{"compound": "SrRu3O9", "space_group": "P6/mmm", "method": "DFT-r2SCAN", "formation energy from the elements [eV/atom]": -1.26}
{"compound": "SmPt4Al6", "space_group": "P-6m2", "method": "MS2", "formation energy from the elements [eV/atom]": -1.02}
{"compound": "Sc2Cu3", "space_group": "Cmcm", "method": "DFT-r2SCAN", "formation energy from the elements [eV/atom]": -0.19}
{"compound": "Sc2NiAl4Ge2", "space_group": "I4/mmm", "method": "r2SCAN+rVV10", "formation energy from the elements [eV/atom]": -0.63}